Calculated properties

We ran HSE06 on Ti2BaCaO6 (P4/mmm, tetragonal) (constrained to the CaPbTi2O6 lattice) and found that its computed energy gap is 3.20 eV.

We ran MS2 on Sn5SiGe6 (P3m1) (-3% biaxial strain in the (11-20) plane) and found that its computed energy gap is 0.00 eV.